Computed values

compound & case & method & remark & result \\
\hline
Ga₂O₃ with an amorphous structure & Ga atom (bonded to 4 O; 3.86 Å from the defect) at interstitial H (charge -1; as a hydroxyl; nearest metals Ga at 2.5 Å, Ga at 2.5 Å, Ga at 2.7 Å, Ga at 2.9 Å and Ga at 3.1 Å) & r²SCAN & such values missed their lab check; a learned potential made the glass; metals trap two of the electrons; the sign means little, as η is near 1 & NQCC C_Q for Ga-71 -15.7 MHz; asymmetry parameter η of the electric field gradient tensor 0.99 \\
amorphous Ga-Zn oxide (Ga:Zn = 1:1) & Ga atom (bonded to 4 O; 3.84 Å from the defect) at an O vacancy (charge +2; the missing O was bonded to 2 Ga and 1 Zn; nearest metals Zn at 2.5 Å, Ga at 2.9 Å, Ga at 2.9 Å, Zn at 2.9 Å and Ga at 3.1 Å) & HSE06 on r2SCAN geometries & such values missed their lab check; a learned potential made the glass; includes a lasting rearrangement of the glass & NQCC C_Q for Ga-71 -19.0 MHz \\
amorphous oxide of In and Ga in the atomic ratio 1:2 & Ga atom (bonded to 5 O; 2.64 Å from the defect) at interstitial H (charge +1; as a hydroxyl; nearest metals Ga at 2.5 Å, Ga at 2.6 Å, Ga at 2.8 Å, Ga at 2.9 Å and In at 3.1 Å) & HSE06 on r2SCAN geometries & such values missed their lab check; a learned potential made the glass; includes a lasting rearrangement of the glass & NQCC C_Q for Ga-71 15.9 MHz \\
amorphous oxide of In and Ga in the atomic ratio 1:5 & Ga atom (neighbours O at 1.85, 1.93, 1.95 and 2.05 Å; H at 1.65 Å; nearest metal Ga at 2.85 Å; 1.65 Å from the defect) at an O vacancy with two H 4.0 and 5.8 Å away (charge +2; as one H on metal and a hydroxyl; the missing O was bonded to 3 Ga; the metals nearest to the vacant site are Ga at 2.1 Å, Ga at 2.2 Å, Ga at 2.6 Å, Ga at 2.8 Å and Ga at 3.0 Å) & r²SCAN & such values missed their lab check; a learned potential made the glass; includes a lasting rearrangement of the glass & NQCC C_Q for Ga-71 -15.9 MHz; asymmetry parameter η of the electric field gradient tensor 0.79 \\
amorphous oxide of Ga and Zn in the atomic ratio 5:1 & Ga atom (bonded to 5 O at 1.89 to 2.00 Å), quenched sample no. 6, free of defects & LAK on r2SCAN geometries & such values missed their lab check; a learned potential made the glass & NQCC C_Q for Ga-71 12.2 MHz \\
amorphous Ga-Zn oxide (Ga:Zn = 2:1) & Ga atom (bonded to 4 O; 3.65 Å from the defect) at interstitial H (charge -1; as H on metal; nearest metals Ga at 1.5 Å, Zn at 2.4 Å, Ga at 2.5 Å, Ga at 2.9 Å and Ga at 3.3 Å) & LAK on r2SCAN geometries & such values missed their lab check; a learned potential made the glass; usually not the lowest form at this charge & NQCC C_Q for Ga-71 13.8 MHz \\
amorphous In-Ga-Zn oxide (In:Ga:Zn = 3:2:1) & Ga atom (with a share of the trapped electrons; neighbours O at 1.88, 1.91 and 1.93 Å; nearest metal In at 2.96 Å; 1.59 Å from the defect) at an O vacancy (charge 0; the missing O was bonded to 3 In and 1 Ga; nearest metals Ga at 1.6 Å, In at 2.0 Å, In at 2.6 Å, In at 2.6 Å and In at 3.6 Å) & LAK on r2SCAN geometries & such values missed their lab check; a learned potential made the glass; the sign means little, as η is near 1 & NQCC C_Q for Ga-71 -17.5 MHz; asymmetry parameter η of the electric field gradient tensor 0.94 \\